First-principles data

Formula & System & Functional & Remark & Result \\
\hline
a-Si3N4 with 4.3 NH2/nm² and 4.3 NH/nm² & reaction [C5HF6O2]* + Mo(CO)6 → [C5HF6O2]Mo(CO)5* + CO at a full inhibitor layer of hexafluoroacetylacetone (enol) (bound by Hhfac + NH2* → C5HO2F6* + NH3; 1.7 per nm²), less one molecule per cell,, 1.16 nm² slab cell, gas phase at 10 Pa & transition-state theory on HSE06-D3(BJ)//r2SCAN+rVV10 & not checked against measurements; its edge-sharing tetrahedra may be unusually reactive; one patch of a glass that a learned potential made; the slab has a lower form; with estimated vibrations & Arrhenius parameter E_a for the rate constant from the adsorbed state at 250 °C 1.48 eV; log10 of the forward rate constant from the adsorbed state (s⁻¹) at 250 °C -1.3; log10 of the reverse rate constant in s⁻¹ at 250 °C 8.3; log10 k in s⁻¹ for the product desorption step at 250 °C 13.0; log10 of the reactive sticking coefficient at 250 °C -11.7 \\
clean TiN (100) facet & reaction InCp → In* + C5H5* (InCp = (cyclopentadienyl)indium), 1.16 nm² slab cell, gas phase at 10 Pa & transition-state theory on rev-vdW-DF2//r2SCAN+rVV10 & this method missed its lab check on sticking probabilities; a lower path may exist; its electronic state is in doubt & Arrhenius parameter E_a for the rate constant from the adsorbed state at 250 °C 0.42 eV; log10 of the forward rate constant from the adsorbed state (s⁻¹) at 250 °C 8.3; log₁₀ of the forward reaction rate per surface site (s⁻¹) at 250 °C, back reaction ignored 1.9 \\
Cu2O(100) slab with 5.6 bridge-bonded OH per nm² (native Cu oxide model) & reaction O-H* + Hf(NMe2)4 → O-Hf(NMe2)3* + HNMe2 (Hf(NMe2)4 = tetrakis(dimethylamido)hafnium) at a full inhibitor layer of acetylacetone (enol) (bound by Hacac + OH* → C5H7O2* + H2O; 2.8 per nm²), 1.43 nm² slab cell, gas phase at 10 Pa & transition-state theory on rev-vdW-DF2//r2SCAN+rVV10 & not checked against measurements; with estimated vibrations & Arrhenius parameter E_a for the rate constant from the adsorbed state at 250 °C 2.51 eV; log10 of the forward rate constant from the adsorbed state (s⁻¹) at 250 °C -14.3; log10 of the reverse rate constant in s⁻¹ at 250 °C 5.9; log10 of the reactive sticking coefficient at 250 °C -29.6 \\
amorphous SiO2 surface bearing 4.1 OH groups per nm² & reaction O-H* + TiCl4 → O-TiCl3* + HCl at a full inhibitor layer of acetic acid (bound by AcOH + OH* → C2H3O2* + H2O; 3.4 per nm²), 1.45 nm² slab cell, gas phase at 10 Pa & transition-state theory on r2SCAN+rVV10 & not checked against measurements; one patch of a glass that a learned potential made; the slab has a lower form; with estimated vibrations & Arrhenius parameter E_a for the rate constant from the adsorbed state at 250 °C 1.38 eV; log₁₀ of the Arrhenius prefactor for the surface reaction starting from the adsorbed state, in s⁻¹, at 250 °C 13.1; log10 of the forward rate constant from the adsorbed state (s⁻¹) at 250 °C -0.2; log10 of the reverse rate constant in s⁻¹ at 250 °C 7.1; log10 of the reactive sticking coefficient at 250 °C -9.8 \\